Compound & Space group & Method & Result \\
\hline
CsCl-type CaPd & No. 221 & anisotropic Eliashberg theory in r²SCAN & anisotropic Eliashberg Tc (r2SCAN) 0.0 K \\
RbNa2NbO4 & No. 11 & r2SCAN & computed VBM–CBM gap 4.44 eV \\